DFT results

r²SCAN+rVV10 run on Pca2_1 Hf0.5Zr0.5O2 (011) slab in vacuum (8 cation layers), polar axis c, Hf and Zr in alternate planes, with 1 × (O replaced by N on the positive face and H⁺ added on the negative face) per 37 Å² cell (remark: not checked against measurements) finished: cation Bader charge averaged over cation layer 7 (layer 1 at the positive polar face) = 2.68 e, cation Bader charge averaged over cation layer 8 (layer 1 at the positive polar face) = 2.62 e